Computed values

Within LAK on r2SCAN geometries, In2O3:Se (Ia-3, [Se] = 9.5×10²⁰ cm⁻³, 3.12% of In sites) (ordered neutral dopants, site CN = 6 (O neighbors), undoped-host lattice (r2SCAN), site sym. 1, w/o SOC) (remark: not checked against measurements; another form is close in energy, and other methods may prefer it) is found to have a calculated mean energy of the lowest impurity band in the gap (above the valence band edge) of 0.08 eV, a calculated bottom of the lowest impurity band in the gap (above the valence band edge) of 0.06 eV, a calculated top of the lowest impurity band in the gap (above the valence band edge) of 0.10 eV, a filling of the lowest impurity band in the gap of 100 %, a share on Se of the lowest impurity band in the gap of 0.0 % and a share on Se's neighbors of the lowest impurity band in the gap of 23 %.

Within r²SCAN, MgZnO2:Sb (space group Pmc2₁) with Sb substituting 6.25% of Mg, [Sb_Mg] = 1.3×10²¹ cm⁻³ (ordered alloy, charge-neutral dopants repeated periodically, cell at the pristine-host r2SCAN lattice, dopant site symmetry m (Cs), spin-orbit omitted) (remark: not checked against measurements; another form is close in energy, and other methods may prefer it) is found to have a calculated mean energy of the lowest impurity band in the gap (above the valence band edge) of 0.08 eV, a calculated bottom of the lowest impurity band in the gap (above the valence band edge) of 0.04 eV, a calculated top of the lowest impurity band in the gap (above the valence band edge) of 0.12 eV, a filling of the lowest impurity band in the gap of 100 %, a share on Sb of the lowest impurity band in the gap of 0.0 % and a share on Sb's neighbors of the lowest impurity band in the gap of 18 %.

Within HSE06 on r2SCAN geometries, heavily Pb-doped 4H-SiC (P6_3mc) with 2.78% substitution on the C sublattice (1.3×10²¹ cm⁻³) (periodic supercell, dopant charge state q = 0, h site next to 4 Si, undoped r2SCAN cell parameters, site point group 3m, SOC not included) (remark: not checked against measurements; another form is close in energy, and other methods may prefer it) is found to have a calculated mean energy of the lowest impurity band in the gap (above the valence band edge) of 0.63 eV, a calculated bottom of the lowest impurity band in the gap (above the valence band edge) of 0.54 eV, a calculated top of the lowest impurity band in the gap (above the valence band edge) of 0.85 eV, a filling of the lowest impurity band in the gap of 100 %, a share on Pb of the lowest impurity band in the gap of 35 % and a share on Pb's neighbors of the lowest impurity band in the gap of 24 %.

heavily Mg-doped 4H-SiC (P6_3mc) with 6.25% substitution on the C sublattice (3.0×10²¹ cm⁻³) (periodic array of neutral dopants, site beside 4 Si (quasi-cubic), at the undoped r2SCAN lattice, site symmetry 1, no spin-orbit coupling) was studied in HSE06 on r2SCAN geometries (remark: not checked against measurements; the structure may be peculiar to so small a cell; another form is close in energy, and other methods may prefer it), where its calculated mean energy of the lowest impurity band in the gap (above the valence band edge) equals 1.15 eV, its calculated bottom of the lowest impurity band in the gap (above the valence band edge) equals 0.79 eV, its calculated top of the lowest impurity band in the gap (above the valence band edge) equals 1.53 eV, its filling of the lowest impurity band in the gap equals 100 %, its share on Mg of the lowest impurity band in the gap equals 5 % and its share on Mg's neighbors of the lowest impurity band in the gap equals 51 %.

a 3C-SiC crystal (F-43m) with 3.0×10²¹ titanium atoms per cubic centimeter incorporated on 6.25% of its carbon sites (periodic doping, neutral charge state, lattice vectors held at pristine r2SCAN values, 3m symmetry at the dopant, SOC off) was studied in TASK on r2SCAN geometries (remark: not checked against measurements; the valence band edge is ill-defined), where its calculated mean energy of the lowest impurity band in the gap (above the valence band edge) equals 1.01 eV, its calculated bottom of the lowest impurity band in the gap (above the valence band edge) equals 0.85 eV, its calculated top of the lowest impurity band in the gap (above the valence band edge) equals 1.24 eV, its filling of the lowest impurity band in the gap equals 100 %, its share on Ti of the lowest impurity band in the gap equals 44 % and its share on Ti's neighbors of the lowest impurity band in the gap equals 24 %.